crystal, symmetry, system, theory, result
NbSi2C3, P3m1, -, SevenNet-0 (machine-learned potential), G_Hill 79.60 GPa; VRH Young's modulus 210.2 GPa; elastic stiffness coefficient c11 311.5 GPa; elastic stiffness coefficient c12 126.5 GPa; elastic stiffness coefficient c13 133.5 GPa; elastic stiffness coefficient c33 345.5 GPa
pyrochlore Lu2Hf2O7, Fd-3m, -, PBEsol, E_form -3.51 eV/atom
TaSn2S5Se, P3m1, -, LDA, mean density of states in a window of roughly ±0.2 eV centred on EF 0.256 states/eV per atom
InB3Al2N6, P3m1, -, PET-OMAD-S (machine-learned potential), elastic stiffness coefficient c44 104.8 GPa
Ti6CN5, C2/m, +2.25% isotropic strain within the (100) plane, PBE, calculated bandgap energy 0.00 eV
KSbN2O8, R-3, -, WC, me* 0.89 m_0
Mg2ZnO3, I4/mmm, -0.75% biaxial strain in the (001) plane, PBEsol, E(ε) − E(0) 1.163 meV per atom; half-trace of the in-plane stress tensor (compression negative) -2.393 GPa
TiSn3S7Se, P3m1, -4.5% uniaxial strain parallel to [11-20], HSE06, calculated minimum direct band gap 0.387 eV